DFT results

According to vdW-DF-C09, cubic perovskite BaMoO3 [Pm-3m] (+2% biaxial strain in the (110) plane, other dimensions held) (remark: doubtful: the k-mesh, or the interpolation on it, may be too coarse) has a density of states within about 0.2 eV of the Fermi level of 0.402 states/eV per atom. At the DFT (PBE) level, rock-salt TiC (+1.5% (001) biaxial strain, out-of-plane dimension fixed) shows a density of states within about 0.2 eV of the Fermi level of 0.153 states/eV per atom, a mean Fermi velocity of 5.655 10⁵ m/s, an energy relative to the unstrained cell of 8.578 meV/atom and a mean in-plane stress, positive in tension of 8.646 GPa. According to DFT (PBE), Li2PbSi [P63/mmc] (at 2 GPa) (remark: doubtful) has a density of states within about 0.2 eV of the Fermi level of 0.344 states/eV per atom. At the rSCAN level, tetragonal Ba₂TiRuO₆ [P4/mmm] (biaxially strained by +1.5% in the (100) plane) shows a density of states within about 0.2 eV of the Fermi level of 0.143 states/eV per atom and a spin polarisation near the Fermi level of -75.12 %. At the DFT (PBEsol) level, hexagonal Lu₂NiSi₃ [P6̄m2] shows a density of states within about 0.2 eV of the Fermi level of 0.694 states/eV per atom. According to DFT (r2SCAN), WCo2Cu [P3m1] has a density of states within about 0.2 eV of the Fermi level of 0.856 states/eV per atom, a mean Fermi velocity of 3.122 10⁵ m/s, a spin polarisation near the Fermi level of -44.17 % and a largest spin moment on one atom of 1.987 μB. According to DFT (r2SCAN), tetragonal RuNiSi₄ [P4/mmm] has a density of states within about 0.2 eV of the Fermi level of 0.347 states/eV per atom. According to DFT (r2SCAN), Mn6RuPdN2 [P4/mmm] has a density of states within about 0.2 eV of the Fermi level of 0.733 states/eV per atom, a spin polarisation near the Fermi level of -19.74 % and a largest spin moment on one atom of 3.361 μB. At the DFT (PBE) level, alpha-Zr shows a density of states within about 0.2 eV of the Fermi level of 1.012 states/eV per atom. According to DFT (LDA), trigonal TaNbGe [P3m1] has a density of states within about 0.2 eV of the Fermi level of 0.516 states/eV per atom and a mean Fermi velocity of 4.711 10⁵ m/s. At the DFT (PBEsol) level, trigonal InGaBAs₃ [P3m1] shows a density of states within about 0.2 eV of the Fermi level of 0.072 states/eV per atom. According to DFT (LDA), NbVGa6 [C2/m] (+6.75% shear strain between [100] and [010]) has a density of states within about 0.2 eV of the Fermi level of 0.227 states/eV per atom, an energy relative to the unstrained cell of 19.73 meV/atom and a shear stress of 6.442 GPa. According to DFT (PBE), tetragonal TlInBi₂ [P4/mmm] has a density of states within about 0.2 eV of the Fermi level of 0.513 states/eV per atom and a mean Fermi velocity of 8.912 10⁵ m/s. According to DFT (PBEsol), hexagonal IrRhCu₆ [P6̄m2] (under 8 GPa) has a density of states within about 0.2 eV of the Fermi level of 0.871 states/eV per atom. At the WC level, a sheet of MoVS4 (-1% uniaxial strain in its plane, at right angles to a shortest lattice vector) shows a density of states within about 0.2 eV of the Fermi level of 0.536 states/eV per atom. According to DFT (PBE), W2IrNi [Pmmm] has a density of states within about 0.2 eV of the Fermi level of 0.720 states/eV per atom and a mean Fermi velocity of 3.836 10⁵ m/s.